perovskite SrZrO$_{3}$ with 1 Al and 1 Nb both substituting for Zr per 8 formula units, lowest-energy ordering found, stress-free, P-1 symmetry, pseudocubic a ≤ b ≤ c, single-domain clamped crystal at 0 K
functional: PBEsol
remark: the same calculation in r2SCAN+rVV10 missed its lab check
directionally averaged static relative permittivity ε$_{r}$: 55.2
static dielectric constant ε$_{0}$ in the a direction: 50.8
static dielectric constant along b: 57.8
static k value in the c direction: 57.1